Calculated properties

Within B2GP-PLYP-D3(BJ)//ωB97X-D3(BJ), the gas-phase dissociative ionization e⁻ + Rh(C5Me5)(cod) → Rh(C5Me5) + cod⁺ + 2 e⁻ (cod: 1,5-cyclooctadiene) (remark: not checked against measurements; the double hybrid and the other functionals disagree) is found to have a minimum energy thermochemically required for the reaction at 0 K of 12.99 eV.
the gas-phase dissociative ionization e⁻ + Al(CF3) → Al⁺ + CF3 + 2 e⁻ was studied in r2SCAN-D4//ωB97X-D3(BJ) (remark: not checked against measurements), where its minimum energy thermochemically required for the reaction at 0 K equals 8.93 eV.
the gas-phase dissociative electron attachment e⁻ + ZnEt(SMe) → Zn(SMe)⁻ + C2H5 was studied in PBE0-D3(BJ)//ωB97X-D3(BJ) (remark: not checked against measurements), where its minimum energy thermochemically required for the reaction at 0 K equals 1.12 eV.
Within ωB97M-V//ωB97X-D3(BJ), the gas-phase dissociative ionization e⁻ + ZnF2 → ZnF + F⁺ + 2 e⁻ (remark: not checked against measurements) is found to have a minimum energy thermochemically required for the reaction at 0 K of 22.55 eV.
the gas-phase dissociative ionization e⁻ + GaCl(OEt) → GaCl⁺ + OEt + 2 e⁻ was studied in CCSD(T)//ωB97X-D3(BJ) (remark: not checked against measurements; a structure keeps a stray imaginary mode), where its minimum energy thermochemically required for the reaction at 0 K equals 11.45 eV.
the gas-phase ion-pair formation e⁻ + YI2 → YI⁺ + I⁻ + e⁻ was studied in B2GP-PLYP-D3(BJ)//ωB97X-D3(BJ) (remark: not checked against measurements), where its minimum energy thermochemically required for the reaction at 0 K equals 7.16 eV.
Within ωB97M-V//ωB97X-D3(BJ), the gas-phase dissociative ionization e⁻ + SnH2(NCMe) → SnH(NCMe) + H⁺ + 2 e⁻ (NCMe: acetonitrile) (remark: not checked against measurements) is found to have a minimum energy thermochemically required for the reaction at 0 K of 16.17 eV.
Within ωB97M-V//ωB97X-D3(BJ), the gas-phase ion-pair formation e⁻ + SiCl3Br → SiCl3⁺ + Br⁻ + e⁻ (remark: not checked against measurements) is found to have a minimum energy thermochemically required for the reaction at 0 K of 8.43 eV.